DFT results

We ran DD-PBE0 on HSE06 geometries on a Vac(B) center in h-boron nitride (P63/mmc) (at the measured lattice, charge 0, spin 1/2, about C2v symmetry, nucleus: B with 3 N at 1.40 to 1.45 Å, 1.4 Å from the atom with the most spin, mean of 2 alike) (remark: may be spin-contaminated) and found that its isotropic ¹¹B hyperfine coupling a is -9.67 MHz, its axial ¹¹B hyperfine coupling b (A∥ = a + 2b) is 7.22 MHz, its quadrupole coupling eQVzz/h of ¹¹B is 3.53 MHz and its net spin on the atom (in its Voronoi cell) is 0.005 electrons.